{"compound": "Al₃CoLa₃Sn₂", "space_group": "P31m, #157", "system": "neutral tin on the aluminum site, supercell size: 27 atoms", "method": "PBEsol", "density of states within about 0.4 eV of the Fermi level [states/eV per atom]": 0.563, "spin polarisation near the Fermi level [%]": 0.48, "net spin moment of the cell [μB]": 0.204, "largest spin moment on one atom [μB]": 0.074}
{"compound": "Pt₂Rh₂Ti₃(001) surface", "space_group": "C2/m, #12", "system": "film thickness 6.3 Å", "method": "SG4", "work function [eV]": 4.42}
{"compound": "IrNiSrZn", "system": "slab cut parallel to the (112̄0) plane, film thickness ~8 Å", "method": "vdW-DF2", "remark": "doubtful", "work function [eV]": 3.49}
{"compound": "K₂O₄PTl(100) surface", "space_group": "Imm2, #44", "system": "film thickness 8.5 Å", "method": "HISS", "theoretical band gap [eV]": 3.95}
{"compound": "LaP₂PdRh(100) surface", "space_group": "P4/nmm, #129", "system": "film thickness 6.3 Å", "method": "PBEsol", "theoretical band gap [eV]": 0.00}
{"compound": "GeSi₇Sn₄", "space_group": "Cm, #8", "system": "neutral vacancy on the silicon sublattice (site 2 of 7), pure-element reservoirs, 36-atom supercell", "method": "PBEsol", "remark": "doubtful: it relaxed to a cell whose proportions differ from the given one's by over 8%", "defect formation energy [eV]": 1.05}
{"compound": "ordered Zr₃In₀.₅Al₀.₅", "space_group": "Pm3̄, #200", "system": "germanium atom occupying an aluminum lattice site, 1 in every 4 substituted", "method": "HSE06", "substitution energy [eV]": -0.42}
{"compound": "C₅Nb₂Ti₂W", "space_group": "R3m, #160", "method": "optB88-vdW", "density of states within about 0.4 eV of the Fermi level [states/eV per atom]": 0.334}
{"compound": "BiSc₅(010) surface", "space_group": "Cmmm, #65", "system": "film thickness 7.0 Å", "method": "PBEsol", "density of states within about 0.2 eV of the Fermi level [states/eV per atom]": 2.819}
{"compound": "Ca₃Cu₃Zn₈", "space_group": "C2/m, #12", "system": "nickel atom occupying a zinc lattice site (5-fold site), 1 in every 16 substituted", "method": "r2SCAN", "lattice constant a [Å]": 13.19, "lattice constant b [Å]": 9.067, "lattice constant c [Å]": 4.261, "mean distance from the doped site to its 5 nearest neighbours [Å]": 2.525, "change in volume per atom [%]": -1.321}
{"compound": "BiGaSe₃(010) surface", "space_group": "P2₁/m, #11", "system": "film thickness 3.9 Å", "method": "HSE06", "theoretical band gap [eV]": 2.91}
{"compound": "SrCa2Zn8Ga", "space_group": "R-3m", "method": "HSE06", "theoretical band gap [eV]": 0.00}